Simulation summary

formula; case; method; remark; result
amorphous SiO2 with 4.1 OH per nm²; "RuO4 adsorbed on a full inhibitor layer of butylphosphonic acid (bound by BuPO3H2 + OH* → PC4H10O3* + H2O; 3.4 per nm²), 1.45 nm² cell, gas at 10 Pa"; transition-state theory on rev-vdW-DF2//r2SCAN+rVV10; "not checked against measurements; one patch of a glass that a learned potential made; the slab has a lower form; with estimated vibrations"; log10 of the equilibrium fractional coverage by the intact molecule, ignoring reactions (250 °C) -8.1
H at an interstitial site in a-InGaZnO4; realization no. 1 of the 168-atom cell; HISS + transition-state theory with r2SCAN prefactors; "a learned potential made the glass; the activation energy is too high, to judge by measurements; the highest saddle's energy is only estimated"; "activation energy of the defect's diffusivity (charge +1, 100 to 400 °C) 1.58 eV; log10 of the diffusivity's Arrhenius prefactor in cm²/s (charge +1, 100 to 400 °C) 0.2"
HfO2 (hafnia); knocked-on oxygen atom, baddeleyite-type monoclinic phase with a < b < c and β = 99°, 192-atom cell, T = 0 K, one run, primary knock-on atom bonded to 4 Hf, launched with 24.8 eV at ~3° off [010] and 48° from head-on with a bonded neighbour, aimed to miss the O atom 2.7 Å ahead by 0.4 Å; r2SCAN molecular dynamics; may be off, as a trajectory didn't conserve energy well; "kinetic energy of the struck atom (at 313.19 fs) 0.01 eV; kinetic energy of the struck atom (at 470.68 fs) 0.05 eV; kinetic energy of the struck atom (at 703.18 fs) 0.04 eV"
elementary step MoO2F2* + B* → MoO2F* + BF* on Mo(110); -; optB88-vdW//rev-vdW-DF2; "the same calculation in rev-vdW-DF2 missed its lab check; the barrier may be too low, as DFT didn't follow the whole path; a lower minimum lies just before the saddle"; activation barrier from the separately adsorbed reactants 0.44 eV